## amorphous 52.7Al<sub>2</sub>O<sub>3</sub>·47.3SiO<sub>2</sub>
r2SCAN+rVV10 results
remark: a learned potential made the glass
dens.: 2.896 g/cm3
Young's modulus E: 115 GPa
average cation CN: 4.38
average bond length: 1.756 Å
E<sub>form</sub>: -3.10 eV per atom

## amorphous 42TiO<sub>2</sub>·33.1ZrO<sub>2</sub>·10.5Nb<sub>2</sub>O<sub>5</sub>·14.4SiO<sub>2</sub>
r2SCAN meta-GGA results
remark: a learned potential made the glass
static relative permittivity ε<sub>r</sub>: 21.6